First-principles data

Crystal	System	Functional	Remark	Bond length d(Cu-H) [angstrom]	Minimum bond distance r_min(Cu–Cu) [angstrom]	Cu-Cu bond length (max) [angstrom]	Cu–Si(ads) bond length [angstrom]
clean Cu(111)	surface Cu atom (bonded to H and 9 Cu, and to Si of the adsorbate; level with the adsorbate-free surface's top heavy atom; one of 2 alike) beside intact adsorbed Si2H6, surface concentration Γ = 1.14 nm⁻²	r2SCAN+rVV10	partly dissociated, with a bond stretched by over 18%; at best metastable, as a reacted form is lower	1.71	2.46	2.66	2.31